Calculated properties

| Crystal | Functional | d$_{min}$(adatom–Ir) at the saddle point of the lowest-energy hopping path [Å] | z$_{TS}$ − z$_{top}$(clean) for the lowest-barrier hop [Å] | net atomic charge from Bader analysis at the saddle of the easiest hop [e] | abs(m$_{s}$) of the adatom from Hirshfeld partitioning, saddle point of the lowest-barrier hop [μB] |
|---|---|---|---|---|---|
| Mn/Ir(111) (single adatom, 3% biaxial compression) | r²SCAN+rVV10 | 2.46 | 2.07 | 0.84 | 4.51 |